Computed values

Calculations on Na(110)/SrF₂(110), lattice match 2 with r2SCAN+rVV10 yield a shortest distance across of 2.34 Å and an interface dipole of 1.81 eV.

With r2SCAN+rVV10, we obtain for Fm-3m NbN(100) on Fm-3m Rb2O(100) (remark: this method failed a lab check: work of separation) a work of separation of 0.366 J/m².

With r2SCAN with HSE06 band edges, we obtain for a film of GdSi on Si(110) (remark: this method failed a lab check: a barrier's change between two contacts on one III–V crystal; this method failed a lab check: a barrier's change between two nitrides or other such compounds on Si or Ge; 4f levels left out) an electron barrier of 0.468 eV and a hole barrier of 0.651 eV.

Calculations on Ba₃In₂O₆(001)/NaBr(100), lattice match 2 with r2SCAN+rVV10 yield a work of separation of 0.331 J/m², a shortest distance across of 2.31 Å and an interface dipole of -0.926 eV.

Calculations on CoGa(111)/GdTaO₄(010) with r2SCAN+rVV10 (remark: this method failed a lab check: work of separation) yield a work of separation of 1.50 J/m².

With r2SCAN+rVV10 with HSE06 band edges, we obtain for monoclinic BiVO₄(010) with a Cu₂ZnGeS₄(001) overlayer a valence offset (film less substrate) of 2.09 eV and a conduction offset (film less substrate) of 0.610 eV.

With r2SCAN+rVV10, we obtain for MoB₂(101̄1)/Lu₂O₃(100) a shortest distance across of 1.44 Å and an interface dipole of 0.926 eV.

With r2SCAN+rVV10, we obtain for Sb₂Te₃(0001)/SiO₂(100) [P4₃2₁2] a shortest distance across of 2.01 Å and an interface dipole of -2.81 eV.

Calculations on PtSe2 on antimonene with HSE06 with r2SCAN's spin-orbit shift yield a calculated lower sheet's gap of 1.47 eV and a calculated upper sheet's gap of 1.74 eV.

Calculations on MgAl₂O₄(111)/BiNbO₄(010) with r2SCAN+rVV10 yield a work of separation of 2.70 J/m², a shortest distance across of 1.69 Å and an interface dipole of -1.39 eV.

Calculations on P6/mmm NbAu2(10-10) on R3m InGaZnO4(11-20) with r2SCAN+rVV10 with HSE06 band edges (remark: this method failed a lab check: a barrier's change between two metals on one substrate) yield an electron barrier of -0.0710 eV and a hole barrier of 3.06 eV.

With r2SCAN+rVV10 with HSE06 band edges, we obtain for hexagonal MoTe₂(0001) with a Rb₂O(111) overlayer, lattice match 2 a valence offset (film less substrate) of 0.270 eV and a conduction offset (film less substrate) of 1.81 eV.

Calculations on MgMoN₂(0001)/OsP₂(010), lattice match 2 with r2SCAN+rVV10 yield a work of separation of 1.61 J/m², a shortest distance across of 2.67 Å and an interface dipole of -2.19 eV.

Calculations on Mn₂Au(001)/NaTlO₂(101̄4) with r2SCAN+rVV10 yield a shortest distance across of 1.84 Å and an interface dipole of 0.358 eV.

Calculations on a NiB(010) contact on CaO(100) with r2SCAN+rVV10 with HSE06 band edges (remark: this method failed a lab check: a barrier's change between two metals on one substrate) yield an electron barrier of 2.79 eV and a hole barrier of 2.53 eV.

Calculations on PbSe(100) with an Ag₂BaGeS₄(001) overlayer with r2SCAN+rVV10 with HSE06 band edges yield a valence offset (film less substrate) of -0.458 eV and a conduction offset (film less substrate) of 0.857 eV.

With r2SCAN+rVV10, we obtain for CaSe(100)/Xe(100) a work of separation of 0.204 J/m², a shortest distance across of 3.47 Å and an interface dipole of 0.580 eV.

With r2SCAN+rVV10, we obtain for CuSe₂(101)/TiC(100) a work of separation of 0.936 J/m², a shortest distance across of 1.94 Å and a contact potential of 0.534 eV.

Calculations on Fd-3m La2Zr2O7(110) on I-42d CuAlS2(110) with r2SCAN+rVV10 yield a work of separation of 0.937 J/m², a shortest distance across of 1.75 Å and an interface dipole of -1.36 eV.

Calculations on InGaO₃(0001)/Tl₂BeF₄(100) with r2SCAN+rVV10 yield a work of separation of 0.836 J/m², a shortest distance across of 1.91 Å and an interface dipole of 0.211 eV.

Calculations on NaF(100) with a hexagonal BN(0001) overlayer with r2SCAN+rVV10 with HSE06 band edges yield a valence offset (film less substrate) of 1.37 eV and a conduction offset (film less substrate) of -1.95 eV.

With r2SCAN+rVV10 with HSE06 band edges, we obtain for a LuIr₂(111) contact on Na₂S(111) (remark: this method failed a lab check: a barrier's change between two metals on one substrate) an electron barrier of 0.441 eV and a hole barrier of 3.14 eV.

Calculations on ThN(100)/BaHfN₂(001) with r2SCAN+rVV10 yield a shortest distance across of 2.77 Å and an interface dipole of 1.68 eV.

Calculations on ScPd₃(110)/MgV₂O₆(001) with r2SCAN+rVV10 yield a shortest distance across of 1.99 Å and an interface dipole of -0.866 eV.